Q: What does r²SCAN+rVV10 give for Bi2Sn2Se5 [No. 164]?
A: The electron density of states mass is 0.25 m_e, the effective density of conduction states at 300 K is 3.1e+18 per cm³, the distance to the next conduction band is 0.74 eV, the hole mass is 0.38 m_e, the hole density of states mass is 1.6 m_e and the effective density of valence states at 300 K is 5.1e+19 per cm³.

Q: What does r²SCAN+rVV10 give for C20H6F8N6O6 [No. 2]?
A: The electron density of states mass is 6.9 m_e, the effective density of conduction states at 300 K is 4.5e+20 per cm³, the distance to the next conduction band is 0.01 eV, the hole density of states mass is 17 m_e, the effective density of valence states at 300 K is 1.7e+21 per cm³ and the distance to the next valence band is 0.03 eV.

Q: What does r²SCAN+rVV10 give for C6H4N3Cl [No. 2]?
A: The electron density of states mass is 7.3 m_e, the effective density of conduction states at 300 K is 4.9e+20 per cm³, the distance to the next conduction band is 0.16 eV, the hole mass is 4.5 m_e, the hole density of states mass is 6.8 m_e and the effective density of valence states at 300 K is 4.4e+20 per cm³.

Task: estimate the r2SCAN result for CsLiY2O4 [No. 63].
Answer: electron density of states mass 0.78 m_e, effective density of conduction states at 300 K 1.7e+19 per cm³, distance to the next conduction band 0.21 eV, hole mass 5.5 m_e, hole density of states mass 13 m_e and effective density of valence states at 300 K 1.1e+21 per cm³

Q: What does r²SCAN+U give for MnPdAsO6 [No. 15]?
A: The electron density of states mass is 1.9 m_e, the effective density of conduction states at 300 K is 6.3e+19 per cm³, the distance to the next conduction band of its spin is 0.38 eV, the distance to the conduction bottom of the other spin is 1.27 eV, the hole mass is 2.2 m_e and the hole density of states mass is 2.3 m_e.

Task: estimate the r2SCAN result for Tl2CeU3O12 [No. 166].
Answer: electron density of states mass 32 m_e, effective density of conduction states at 300 K 4.5e+21 per cm³, distance to the next conduction band 0.15 eV, hole mass 3.4 m_e, hole density of states mass 8.2 m_e and effective density of valence states at 300 K 5.9e+20 per cm³

Q: What does r²SCAN+U give for Na2SrUF8 [I-4m2]?
A: The electron density of states mass is 29 m_e, the effective density of conduction states at 300 K is 3.9e+21 per cm³, the distance to the next conduction band of its spin is 0.00 eV, the distance to the conduction bottom of the other spin is 1.06 eV, the hole density of states mass is 26 m_e and the effective density of valence states at 300 K is 3.3e+21 per cm³.

Task: estimate the r²SCAN+rVV10 result for Li6SnI8 [No. 225].
Answer: electron density of states mass 1.1 m_e, effective density of conduction states at 300 K 3e+19 per cm³, distance to the next conduction band 0.87 eV, hole mass 1.2 m_e, hole density of states mass 4.9 m_e and effective density of valence states at 300 K 2.7e+20 per cm³

Task: estimate the r²SCAN+U result for Ba6Co5O15 [No. 1].
Answer: electron density of states mass 15 m_e, effective density of conduction states at 300 K 1.4e+21 per cm³, distance to the next conduction band of its spin 0.20 eV, distance to the conduction bottom of the other spin 0.13 eV, hole mass 5.4 m_e and hole density of states mass 3.2 m_e

Task: estimate the r²SCAN+rVV10 result for La2Zr2O5Te2 [I4/mmm].
Answer: electron density of states mass 1.7 m_e, effective density of conduction states at 300 K 5.5e+19 per cm³, distance to the next conduction band 0.03 eV, hole mass 0.57 m_e, hole density of states mass 1.9 m_e and effective density of valence states at 300 K 6.4e+19 per cm³

Q: What does r2SCAN give for RaLa2FeS5 [I4/mcm]?
A: The electron density of states mass is 6.1 m_e, the effective density of conduction states at 300 K is 3.8e+20 per cm³, the distance to the next conduction band of its spin is 0.00 eV, the hole mass is 2.6 m_e, the hole density of states mass is 5.9 m_e and the effective density of valence states at 300 K is 3.6e+20 per cm³.

Task: estimate the r2SCAN result for LiHoP4O12 [No. 15].
Answer: electron density of states mass 0.53 m_e, effective density of conduction states at 300 K 9.6e+18 per cm³, distance to the next conduction band 0.71 eV, hole mass 19 m_e, hole density of states mass 14 m_e and effective density of valence states at 300 K 1.4e+21 per cm³

Task: estimate the r²SCAN+U result for Na2MgMnCl6 [No. 146].
Answer: electron density of states mass 14 m_e, effective density of conduction states at 300 K 1.3e+21 per cm³, distance to the next conduction band of its spin 0.01 eV, hole mass 38 m_e, hole density of states mass 20 m_e and effective density of valence states at 300 K 2.2e+21 per cm³

Task: estimate the r²SCAN+rVV10 result for Cs2Bi2MnS5 [Pnma].
Answer: electron density of states mass 1.6 m_e, effective density of conduction states at 300 K 5.1e+19 per cm³, distance to the next conduction band of its spin 0.00 eV, hole mass 6.9 m_e, hole density of states mass 9.1 m_e and effective density of valence states at 300 K 6.9e+20 per cm³

Task: estimate the r²SCAN+rVV10 result for RbVOBr4 [No. 5].
Answer: electron density of states mass 6.7 m_e, effective density of conduction states at 300 K 4.3e+20 per cm³, distance to the next conduction band 1.28 eV, hole mass 3.6 m_e, hole density of states mass 8.4 m_e and effective density of valence states at 300 K 6.1e+20 per cm³

Q: What does r²SCAN+rVV10 give for CaGa2Br4 [No. 12]?
A: The electron density of states mass is 1.7 m_e, the effective density of conduction states at 300 K is 5.6e+19 per cm³, the distance to the next conduction band is 0.76 eV, the hole mass is 1.0 m_e, the hole density of states mass is 0.98 m_e and the effective density of valence states at 300 K is 2.4e+19 per cm³.